an O vacancy in a stack of amorphous SiO2 between Ru(0001) electrodes with 1.1 more O per nm², 1.8 Å from the electrode's outer plane at interface 2, at a site bonded to 2 Ru + 1 Si, 10.5×10¹³ per cm² by HSE06 hybrid DFT (remark: one site in one model; run without spin; only its sign was checked against measurements) → change in the barrier to electrons at the gate electrode (positive when the effective work function goes up) 0.34 eV
epsilon-Cu3Sn (Pmmn), with the a axis shorter than b by TASK (remark: not checked against measurements) → product of bulk resistivity and electron mean free path for current along a, with constant mean free path 9.52 ×10⁻¹⁶ Ω m², ρ₀λ product along b (constant mean free path approximation) 9.48 ×10⁻¹⁶ Ω m², c-axis ρ₀λ figure of merit in the constant-mean-free-path approximation 10.3 ×10⁻¹⁶ Ω m², (ρ₀λ)_avg, average over transport directions, constant mean free path 9.76 ×10⁻¹⁶ Ω m²
dissociative electron ionisation of an isolated WOBr2 molecule giving neutral WOBr, Br⁺ and 2 outgoing electrons by ωB97M-V//ωB97X-D3(BJ) (remark: not checked against measurements; a ground state's spin is unsure) → thermodynamic energy threshold E_thr at 0 K 15.70 eV
a single Rh adatom at an A step (with a square microfacet) of Ir(111) by GGA-PBEsol → energy change on moving from the terrace to the foot of the step -1.513 eV
F on O's site in amorphous In-Ga oxide (In:Ga = 1:1) by HSE06 (relaxed in HSE06) (remark: a learned potential made the glass; not checked against measurements; the sites that gave a value needn't be typical) → site-to-site standard deviation of the oxygen vacancy filling energy (from ½F2, charge 0 → +1, EF at the conduction band minimum) 0.45 eV, site-to-site standard deviation of the oxygen vacancy filling energy (from ½F2, charge +2 → +1, EF at the conduction band minimum) 0.61 eV
amorphous SiO2 with 4.1 F per nm², reaction Si* + F* + HCl(g) → SiCl* + HF(g) at a top Si atom (originally bonded to 3 O and 1 F), 1.45 nm² cell by rev-vdW-DF2//r2SCAN+rVV10 (remark: not checked against measurements; one patch of a glass that a learned potential made) → ligand-uptake reaction energy 0.52 eV
dipolar dissociation (DD) channel e⁻ + WCl2Br2 → Br⁻ + [WCl2Br]⁺ + e⁻ (gas phase) by B2GP-PLYP-D3(BJ)//ωB97X-D3(BJ) (remark: not checked against measurements; a ground state's spin is unsure) → thermodynamic energy threshold E_thr at 0 K 8.18 eV
gaseous BH2(PH3)⁺, singlet, cation of: dihydrido(phosphine)boron by ωB97X-D3(BJ) → net atomic charge of boron in the Hirshfeld scheme 0.28 e, Hirshfeld charge of each terminal hydrogen attached directly to the central boron 0.00 e, net charge on coordinated phosphine from Hirshfeld population analysis 0.72 e
defect complex of an oxygen vacancy and an added nitrogen atom near the a-HfO2/a-In3GaZn2O8 heterointerface, 0.5 Å into the amorphous In3GaZn2O8 from interface 2 by TASK (remark: one site in one model; the glass itself may hold the carrier; includes a wider rearrangement of the stack; the same calculation in HSE06 missed its lab check) → (+3/+2) charge transition level above the VBM of amorphous In3GaZn2O8 0.53 eV, (+2/+1) charge transition level above the VBM of amorphous In3GaZn2O8 0.32 eV, (+1/-1) charge transition level above the VBM of amorphous In3GaZn2O8 1.18 eV
the aqueous equilibrium [Zr(OH)4(H2O)2] + Cl⁻ + H⁺ ⇌ [ZrCl(OH)3(H2O)2] + H2O by ωB97M-V/SMD//B3LYP-D4 with 12 explicit outer waters (remark: not checked against measurements, and ωB97M-V/SMD's mean absolute error on binding constants is 1.8 log units) → log10 equilibrium constant (25 °C) 2.4, standard Gibbs free energy of reaction at 25 °C -13.8 kJ/mol
decomposition of surface-bound CHCCHCCCHCHO to surface-bound CHCCHCCCHCO and hydrogen adatom on Ru(10-11) by harmonic transition-state theory on optB88-vdW//rev-vdW-DF2 (remark: the same calculation in rev-vdW-DF2 missed its lab check on barriers) → log10 of the forward rate constant in s⁻¹ at 200 °C 12.0, log10 of the forward rate constant in s⁻¹ at 300 °C 12.1, log10 of the forward rate constant in s⁻¹ at 400 °C 12.3, lg(k_rev/s⁻¹) at 300 °C, site-normalised, unit coverages 6.9, log10 of the reactive sticking coefficient at 300 °C 0.0
AlP (F-43m), Ti on Al's site at the intrinsic stacking fault on (111), charge +1, relative to its site in the bulk on the polar fault's lower-energy side by r2SCAN (VASP) (remark: not checked against measurements; uncertain by about 0.005 eV from the potential step across the fault) → E_seg (hexagonal stacking, 0.4 Å from the fault midplane toward the cation face) 0.001 eV, E_site (hexagonal stacking, 2.8 Å from the fault midplane toward the anion face) 0.035 eV, site energy at 3.6 Å from the fault center toward the cation face (cubic stacking) -0.010 eV, site energy E_site in cubic (ABC) stacking at a distance of 5.9 Å from the central plane of the fault in the anion-face direction 0.066 eV, site energy at 9.9 Å from the fault center toward the cation face (cubic stacking) 0.000 eV
MgCl2(10-14) surface, top Mg atom (originally bonded to 5 Cl) carrying 2 hfac (the surface has 2 Cl fewer), 1.56 nm² cell by r2SCAN+rVV10 → QTAIM charge of the Mg atom 1.77 e, total net charge on the ligands (Bader) -1.86 e, Mg atom outward displacement 0.37 Å, d_min(Mg–surface) 2.51 Å, no. of Mg-surface bonds left 3
gaseous TeMeBr⁺, doublet, cation of: bromo(methyl)tellurium by ωB97X-D3(BJ) → net atomic charge of tellurium in the Hirshfeld scheme 0.69 e, q_Hirshfeld(CH₃) 0.16 e, net atomic charge of bromine in the Hirshfeld scheme 0.14 e, Hirshfeld ρs(Te) 0.79, Hirshfeld spin population on CH₃ 0.05, Hirshfeld ρs(Br) 0.16
Re (P63/mmc), aluminum diffusion via vacancies, on Re's site, paired with a vacancy of Re by r2SCAN meta-GGA → net atomic charge of Al from Bader analysis, lowest-energy state 1.94 e, magnetic moment of the aluminum atom in the minimum-energy configuration 0.0 μB, defect relaxation volume in the ground state -4.7 Å^3, d_min(Al-Re) in the lowest-energy configuration 2.71 Å
YAl3N4 (Cm), substitutional hafnium on the aluminum site, an ordered alloy, on the 2a site with 4 N neighbours at a mean 1.95 Å by DD-RSH-CAM (remark: this method missed its lab check on levels) → ZPL position for hole capture by a center of charge 0 4.11 eV, lattice reorganization energy λ (h⁺ capture, initial q = 0) 0.95 eV, avg. phonon energy (h⁺ capture at q = 0) 65 meV, lower bound on the Huang–Rhys factor S for hole capture in charge state 0 14.7, classical hole capture barrier (q = 0) 2.62 eV, luminescence band maximum for radiative capture of a hole by the defect with charge 0 3.16 eV
SrRu2As2 (I4/mmm), r2SCAN structure by LAK → product of bulk resistivity and electron mean free path for current along a, with constant mean free path 21.9 ×10⁻¹⁶ Ω m², c-axis ρ₀λ figure of merit in the constant-mean-free-path approximation 23.8 ×10⁻¹⁶ Ω m², ρλ (constant λ, from direction-averaged σ) 22.5 ×10⁻¹⁶ Ω m²
a-InGaZnO4 (cooling rate 270 K/ps), O atom (bonded to 2 In, 1 Ga and 1 Zn; 3.25 Å from the defect) at interstitial H (charge -1; as a hydroxyl; nearest metals Zn at 2.5 Å, In at 2.7 Å, Ga at 2.9 Å, In at 3.0 Å and In at 3.0 Å) by HSE06 on r2SCAN geometries (remark: such values missed their lab check; a learned potential made the glass; it may ionize in a larger cell; metals trap two of the electrons, and in HSE06 such forms are almost never as stable as charge +1) → ¹⁷O quadrupole coupling C_Q (eQV_zz/h) -2.98 MHz
gaseous TiFCl3, name: trichlorofluorotitanium by ωB97M-V without VV10//ωB97X-D3(BJ) (remark: not checked against measurements) → mean electronic polarisability at zero frequency 11.6 Å^3
an O vacancy in amorphous In-Zn oxide (In:Zn = 1:5), mean over sites, Fermi level at the conduction band minimum, against ½O2 by HSE06 hybrid DFT (remark: a learned potential made the glass; not checked against measurements; some of its traps are shallow in r2SCAN, and may ionise in a larger cell) → formation energy of the defect in the 0 charge state 3.50 eV
MgO(111) (hydroxylated, bridging OH: 13.1 nm⁻²), O atom (bonded to O of the surface; accepting 2 H bonds from O) of adsorbed atomic O, coverage 1.09 per nm² by r2SCAN ΔSCF on r2SCAN+rVV10 geometries (remark: at best metastable, as a reacted form is lower) → initial-state O 1s chemical shift referenced to the substrate signal 1.54 eV
B4C (Cm), P on C's site, on the 2a site with 6 B neighbours at a mean 1.74 Å by r2SCAN with HSE06 band edges (remark: this method missed its lab check on levels) → ZPL position for hole capture by a center of charge -1 2.90 eV, lattice reorganization energy λ (h⁺ capture, initial q = -1) 0.76 eV, avg. phonon energy (h⁺ capture at q = -1) 68 meV, lower bound on the Huang–Rhys factor S for hole capture in charge state -1 11.2, classical hole capture barrier (q = -1) 1.51 eV, spectral width of the emission at T = 300 K (h⁺ capture, initial q = -1) 0.57 eV
4-layer WS2 with AbA BcB AbA BcB stacking, sites lettered from the bottom, anions in capitals by DFT-LDA (remark: not checked against measurements) → computed energy gap 1.01 eV
the reaction Ni(Me-amd)2(g) + 5 AlH3(N(CH3)3)(g) → NiAl3(s) + 2 AlH2(Me-amd)(g) + 5 N(CH3)3(g) + 11/2 H2(g), Me-amd: N,N'-dimethylacetamidinate by r2SCAN+rVV10//rev-vdW-DF2 (remark: this method missed its lab check, putting depositions too far uphill) → ΔE_elec of reaction -3.64 eV, thermodynamic driving force as ΔG of reaction at 200 °C, each gas at 1 bar -7.87 eV, thermodynamic driving force as ΔG of reaction at 300 °C, each gas at 1 bar -8.68 eV, thermodynamic driving force as ΔG of reaction at 400 °C, each gas at 1 bar -9.50 eV
gaseous Rh(dmae), name: (2-dimethylaminoethoxo)rhodium by binary-encounter-Bethe (BEB) theory on Hartree-Fock orbitals with an ωB97M-V threshold (remark: not checked against measurements; Hartree-Fock's electronic state may differ from DFT's; a ground state's spin is unsure; spin-contaminated) → σ_max (total electron-impact ionization) 20.8 Å², E(σ_max) for electron-impact ionization 80 eV
•Ge≡Ge3 defect near the HfO2/Ge(001) interface, 0.6 Å into the Ge from interface 2, the lower (001) face of Ge against HfO2, Fermi level at the VBM of Ge, against H2 molecules by r2SCAN meta-GGA (remark: one site in one model; not checked against measurements) → formation energy relative to the H-passivated site (q = +1) 1.30 eV, formation energy relative to the H-passivated site (q = 0) 0.80 eV, formation energy relative to the H-passivated site (q = -1) 0.56 eV
surface reaction N2H4(ads) + I(ads) → NH2NH(ads) + HI(ads) on N/Ti-terminated TiN(100) by harmonic transition-state theory on RPBE//rev-vdW-DF2 (remark: a lower minimum lies just before the saddle) → log₁₀(k1/s⁻¹), forward step, per site with θ = 1 for each adsorbed reactant, T = 200 °C -1.6, log₁₀(k1/s⁻¹), forward step, per site with θ = 1 for each adsorbed reactant, T = 300 °C 1.1, log₁₀(k1/s⁻¹), forward step, per site with θ = 1 for each adsorbed reactant, T = 400 °C 3.0
a-InGaZnO (In:Ga:Zn = 1:3:2), H atom (neighbours Ga at 1.64 Å (which has 3 O), Zn at 1.71 Å (3 O); nearest O at 2.72 and 2.73 Å) at an O vacancy holding two H (charge 0; as two H on metals; the missing O was bonded to 2 Ga and 1 Zn; nearest metals Ga at 1.7 Å, Zn at 2.0 Å, Ga at 2.0 Å, Ga at 3.1 Å and In at 3.4 Å) by LAK on r2SCAN geometries (remark: such values missed their lab check, which had only other elements; a learned potential made the glass) → quadrupolar coupling C_Q(²H) 0.101 MHz, asymmetry parameter η of the electric field gradient tensor 0.01
surface step CH3C(CH3)NC(CH3)NC(CH2)CH2* + O* → CH3C(CH2)NC(CH3)NC(CH2)CH2* + OH* on the (111) face of copper by optB88-vdW//rev-vdW-DF2 (remark: not checked against measurements) → ΔE_rxn (species adsorbed separately) -0.44 eV
loss of one H atom from adsorbed SiH2Cl to the surface, forming SiHCl* and H*, on Si-terminated NiSi2(111) by rev-vdW-DF2 (remark: not checked against measurements) → ΔE_rxn (species adsorbed separately) 0.07 eV
OH overlayer on NiAl(110) with both Al and Ni exposed, 0.94 nm² cell by RPBE//rev-vdW-DF2 (remark: not checked against measurements; the surface itself rearranges) → mean formation energy per adsorbate at 12.8 per nm², against H2O(g) and H2(g) -0.45 eV, mean formation energy per adsorbate at 14.9 per nm², against H2O(g) and H2(g) -0.40 eV
uncovered (110) face of tungsten, surface W atom (bonded to 10 W, and to S of the adsorbate; level with the adsorbate-free surface's top heavy atom) beside intact adsorbed thiophene, coverage 0.88 per nm² by RPBE ΔSCF on r2SCAN+rVV10 geometries (remark: its lab check passed, but had no case like this; at best metastable, as a reacted form is lower) → W 4f7/2 core-electron binding energy (CEBE) from EF on a scale anchored to one measured line 31.07 eV, W 4f7/2 CLS relative to the substrate component -0.33 eV